Compound	Case	Theory	Remark	Adsorption energy E_ads of the reactant (negative = exothermic) [eV]	Energy of reaction ΔEr (reactants and products both separated) [eV]	Energy change on going from infinitely separated reactants to surface-bound products, before any desorb [eV]	Desorption energy of the gas-phase product [eV]
α-cristobalite SiO₂(101) surface with 4.9 single silanol groups/nm²	reaction O-AlCl(OH)* + H2O → O-Al(OH)2* + HCl (co-reactant's ligand exchange; following O-H* + AlCl3 → O-AlCl2* + HCl and then O-AlCl2* + H2O → O-AlCl(OH)* + HCl; the grafted Al is bonded to one O and one OH of the surface), 1.63 nm² supercell	r2SCAN+rVV10	not checked against measurements	-0.99	0.34	-0.24	0.58